Task: estimate the r2SCAN+rVV10 result for Y2BiS in R-3m, rhombohedral.
Answer: L* (CIELAB colour) 64, color coordinate a* 2, b* value -8 and chroma C* 8